{"formula": "loss of one O atom from adsorbed RhO(CH₂CHCHCH₂) to the Rh(100) surface, leaving Rh(CH₂CHCHCH₂)* and O*", "xc": "rev-vdW-DF2", "d(Rh–O) at the transition state for the bond being cleaved [Å]": 2.48, "magnitude of the imaginary vibrational wavenumber at the saddle point, slab kept rigid [cm⁻¹]": 89, "net adsorbate charge at the transition state from Bader analysis [e]": -0.75, "zero-point energy contribution to the forward activation barrier [eV]": 0.00}